Computed values

Formula  System  Theory  Remark  Rate coefficient for ionization by electron impact (Maxwell–Boltzmann distribution, k_BT_e = 2 eV) [m³/s]  Rate coefficient for ionization by electron impact (Maxwell–Boltzmann distribution, k_BT_e = 3 eV) [m³/s]  Rate coefficient for ionization by electron impact (Maxwell–Boltzmann distribution, k_BT_e = 5 eV) [m³/s]  Rate coefficient for ionization by electron impact (Maxwell–Boltzmann distribution, k_BT_e = 10 eV) [m³/s]
gaseous MoO2Cl(NEtMe)  name: chloro(ethylmethylamido)dioxomolybdenum  binary-encounter-Bethe (BEB) theory on Hartree-Fock orbitals with an ωB97M-V threshold  not checked against measurements; Hartree-Fock's electronic state may differ from DFT's  2.3e-16  2.2e-15  1.7e-14  1.1e-13
gaseous Sb(NH2)2  name: diamidoantimony  binary-encounter-Bethe (BEB) theory on Hartree-Fock orbitals with an ωB97M-V threshold  not checked against measurements  8.6e-16  4.4e-15  2e-14  8.2e-14
gaseous SiMe2(NH2)  name: amidodimethylsilicon  binary-encounter-Bethe (BEB) theory on Hartree-Fock orbitals with an ωB97M-V threshold  not checked against measurements  8.2e-16  4.1e-15  2e-14  9e-14
gaseous BH2(tBu)  name: (tert-butyl)borane  binary-encounter-Bethe (BEB) theory on Hartree-Fock orbitals with an ωB97M-V threshold  not checked against measurements  1.9e-16  1.9e-15  1.4e-14  8.5e-14
gaseous MnO(OH)2  name: dihydroxooxomanganese  binary-encounter-Bethe (BEB) theory on Hartree-Fock orbitals with an ωB97M-V threshold  not checked against measurements; its ionization threshold is unsure; Hartree-Fock's electronic state may differ from DFT's  5.9e-17  6.6e-16  5.6e-15  3.7e-14
gaseous Ni(CO)3(N2)  name: tricarbonyl(dinitrogen)nickel  binary-encounter-Bethe (BEB) theory on Hartree-Fock orbitals with an ωB97M-V threshold  not checked against measurements; its ionization threshold is unsure; Hartree-Fock's electronic state may differ from DFT's  3e-16  1.8e-15  1.1e-14  6.6e-14
gaseous SbCl2(SH)  name: dichloro(sulfanyl)antimony  binary-encounter-Bethe (BEB) theory on Hartree-Fock orbitals with an ωB97M-V threshold  not checked against measurements  3.4e-16  3e-15  2e-14  1e-13
gaseous GeCl2(NH3)  name: amminedichlorogermanium  binary-encounter-Bethe (BEB) theory on Hartree-Fock orbitals with an ωB97M-V threshold  not checked against measurements  4.2e-16  3.3e-15  2e-14  9.9e-14